a mean-field microkinetic model on r2SCAN+rVV10//rev-vdW-DF2 (worse than guessing on published processes) run on atomic layer deposition (thermal) of copper on Cu(111) from Cu(hfac)(vtms) and then Zn(C₂H₅)₂, doses: 10 Pa for 2 s then 100 Pa for 10 s, with 5 s purges, hfac: hexafluoroacetylacetonate, vtms: vinyltrimethylsilane, SiC5H12 (remark: this model missed its lab check; a ligand's loss in the gas isn't simulated, so a lack of growth or a window may be false; the model has no sink for the precursor's carbon, so any that stays limits growth; the cycles deposit an excess of the co-reactant's metal, off the film's composition, with solid C favoured; the co-reactant alone keeps depositing its own metal) finished: net Cu atom uptake per ALD cycle at 100 °C = 4.2 atoms/nm²